First-principles data

Q: What does HSE06 give for SrCa3Pb6Ga2 (R3m, rhombohedral)?
A: The formation energy is -0.32 eV per atom.

Task: estimate the LDA result for TaSn3S5Se3 (Pm, monoclinic) (remark: doubtful: it includes the strain energy of another functional's geometry).
Answer: formation energy -0.56 eV per atom

Task: estimate the r2SCAN result for ZrSi7 (Fm-3m, cubic).
Answer: formation energy 0.32 eV per atom

Q: What does r2SCAN give for Cu6GaGe (P-6m2, hexagonal)?
A: The formation energy is -0.04 eV per atom.